Task: estimate the r2SCAN+rVV10 result for HCl-loaded (4.1 per nm²) GaN(10-10) with one NH2 bound to each top Ga and one H bound to each top N (0.99 nm² supercell) (remark: from a provisional projection).
Answer: mean H-N ICOHP (added H bonded to 1 N) -8.56 eV and mean H-N bond order ICOBI (added H bonded to 1 N) 0.77